The etch step (*Si)GeH2(OH) + HCl(g) → *SiH + GeH2Cl(OH)(g) (HCl breaking the last Ge-Si back bond) on H-terminated Si(111) (one H per surface Si atom) (periodic slab with a lateral area of 1.15 nm²) was studied in HSE06-D3(BJ)//r2SCAN+rVV10 (remark: not checked against measurements), where its pre-reaction adsorption energy (negative = favorable) equals -0.44 eV, its net energy change from isolated reactants to isolated products equals -0.19 eV, its adsorbed product complex energy with respect to the isolated reactants equals -0.49 eV and its E_des of the gaseous product equals 0.31 eV. The reaction O-SiMe3* + AlMe3 → O-AlMe2* + SiMe4 (inhibitor's displacement; following O-H* + SiMe3(NMe2) → O-SiMe3* + HNMe2; the grafted Si is bonded to one O of the surface) on α-cristobalite SiO2(101) with single silanols (one OH per surface Si) at 4.9 per nm² (1.63 nm² slab cell) was studied in r2SCAN+rVV10 (remark: not checked against measurements), where its adsorption energy prior to reaction, negative for binding equals -1.19 eV, its E(separated products) − E(separated reactants) equals -0.97 eV, its energy of the separated products relative to the separated reactants, at the best site found equals -1.14 eV, its product-complex energy relative to the separated reactants (products adsorbed, not yet desorbed) equals -1.37 eV and its energy required to desorb the gaseous product equals 0.41 eV.